1. CsMnBrCl3 (Cmcm): r2SCAN+U+rVV10 (remark: the magnetic order is undecided) largest atomic magnetic moment 3.87 μ_B, volume magnetization μ0M 0.26 T, Fermi-level spin polarization magnitude 100 %, magnetic energy difference ΔE = E_other − EFM (lowest-energy other order) 3 meV per magnetic atom
2. TlI (F-43m, no. 216): HSE06 hybrid DFT calculated minimum direct band gap 3.43 eV [measured: TlI (Cmcm): band gap = 2.8 eV]
3. Au2InSn3 (Pn-3m, no. 224): r2SCAN meta-GGA crystallographic density Dx 9.62 g/cm3, cohesive energy 3.28 eV/atom, density of states at the Fermi level 0.38 per eV per atom
4. NaLi2MoF6 (R3, no. 146), gap: HSE06, wavelength: 589, thickness: 500: r2SCAN+U with independent particles and HSE06's gap, at 589 nm real part of the refractive index at 589 nm (provided the direct gap exceeds the photon energy) 1.50, optical birefringence at λ = 589 nm (provided ħω is below the direct bandgap) 0.005
5. DyZnGa2Ge3 (P1, no. 1): r2SCAN meta-GGA heat of formation -0.23 eV/atom
6. ZnCo4O5 (P-4m2, no. 115): r2SCAN+U heat of formation -1.32 eV/atom
7. CsRb2LuCl6 (Fm-3m, no. 225): r2SCAN0 atomic volume 38.9 A^3/atom
8. SrNi3O6 (Cmcm, no. 63): r2SCAN+rVV10 largest atomic magnetic moment 1.59 μ_B, volume magnetization μ0M 0.00 T, magnetic energy difference ΔE = E_other − EFM (lowest-energy other order) -7 meV per magnetic atom